At the r²SCAN level, Pb3Cd2S5 in I4/mmm shows a heat of formation of -0.68 eV/atom. According to HSE06, Bi2Si3O9 in P6_3/m (4 GPa) has a computed electronic band gap of 4.96 eV. According to r²SCAN, CdZr3C2 in P6_3/mmc has an a-axis length of 3.346 Å, a unit-cell parameter c of 20.62 Å, a crystallographic density Dx of 6.810 g/cm3 and an average nearest-neighbor distance of 2.440 Å. At the MACE-MPA-0 (machine-learned potential) level, NiAs-type NbS (ε_[11-20] = -2.25%, uniaxial) shows an energy difference ΔE with respect to the unstrained lattice of 3.977 meV atom⁻¹ and a uniaxial normal stress (compression negative) of -3.757 GPa. At the HSE12 level, Sr2In in P-62m shows a computed electronic band gap of 0.00 eV. At the PBEsol level, Cu6Si in R-3m shows an average DOS within approximately ±0.2 eV of the Fermi level of 0.287 states/eV per atom, a c11 of 279.8 GPa, a c12 of 131.6 GPa, a c13 of 92.45 GPa, a c33 of 314.3 GPa and a c44 of 29.45 GPa. According to PBEsol+SOC, Sm2NiZnO6 in C2/m has a computed electronic band gap of 0.00 eV. At the PBEsol level, NaCu2VS4 in P-42m (ε_[110] = +2.4%, uniaxial) shows a mean atomic volume of 24.4 Å3/atom. According to HSE06+D3, Kr in Im-3m (2 GPa) (remark: doubtful) has a hole eff. mass (directional harmonic avg.) of 1.456 m_0. At the rVV10 level, C14H24Ge2 in C2/m (remark: doubtful) shows a hole eff. mass (directional harmonic avg.) of 2.600 m_0. At the PET-OMat-S (machine-learned potential) level, Ag2CuIn2 in C2/m shows a lowest ω_opt(Γ) (< 0 if imaginary) of 36.85 cm^-1. At the r2SCAN+SOC level, TcPt3O6 in Cmmm (ε_biax = -1.5% in the (010) plane) shows a mean atomic volume of 11.2 Å3/atom. According to SevenNet-l3i5 (machine-learned potential), Mg2RhCuO6 in R3 (ε_[11-20] = +1%, uniaxial) has an energy difference ΔE with respect to the unstrained lattice of 0.396 meV atom⁻¹ and a uniaxial normal stress (compression negative) of 1.241 GPa. At the LDA level, TiPdGe in P-62m shows an average DOS within approximately ±0.2 eV of the Fermi level of 0.561 states/eV per atom. According to vdW-DF-C09, Ti2VPtN in P4/mmm (-1.5% (110) biaxial strain, out-of-plane dimension fixed) has an average DOS within approximately ±0.2 eV of the Fermi level of 0.650 states/eV per atom, an energy difference ΔE with respect to the unstrained lattice of 10.77 meV atom⁻¹ and a half-trace of the in-plane stress tensor (compression negative) of -9.339 GPa. According to PBEsol, Cs2PdSe2 in Immm has a mean atomic volume of 31.2 Å3/atom. According to PBEsol, Ag2SnSbSe4 in P2/m has an average DOS within approximately ±0.2 eV of the Fermi level of 0.217 states/eV per atom. At the PBEsol level, MgZnO2 in I-42d (+1.5% biaxial strain in the (001) plane, other dimensions held) shows an electron effective mass m* of 0.26 m_0. According to r²SCAN, BaPbF6 in R-3 has a c33 of 117.5 GPa, a c44 of 15.50 GPa, a polycrystalline longitudinal sound velocity of 3.481 km s⁻¹, a polycrystalline transverse sound velocity of 1.963 km s⁻¹ and a Debye characteristic temperature from elastic data of 263.9 K. According to TM, CsUAuTe3 in Cmcm (remark: doubtful: it includes the strain energy of another functional's geometry) has a heat of formation of -0.74 eV/atom. At the r²SCAN level, Ir7Ni3 in C2/m (ε_biax = +1.5% in the (001) plane) shows an average DOS within approximately ±0.2 eV of the Fermi level of 1.042 states/eV per atom, a spin polarization near the Fermi level of -10.12 % and a maximum local spin moment of 0.786 μ_B. According to HISS, HfNbS4 in P-3m1 (ε_[1-100] = +0.8%, uniaxial) has an average DOS within approximately ±0.4 eV of the Fermi level of 0.279 states/eV per atom. According to r²SCAN, NbW4Mo5 in P4/mmm has a mean atomic volume of 16.0 Å3/atom. According to PBEsol, Hf2N2O in C2/m (ε_biax = -1% in the (001) plane) has an electron effective mass m* of 1.35 m_0.